Formula & Case & Method & Si-Cl distance (forming bond) [Å] & Si-Cl Mayer bond order (forming bond) \\
\hline
the transition state of the gas-phase ligand exchange RhCl3 + Si(CH3)3(N(CH3)2) → Rh(N(CH3)2)Cl2 + SiCl(CH3)3 & singlet path & ωB97X-D3(BJ) & 2.39 & 0.56 \\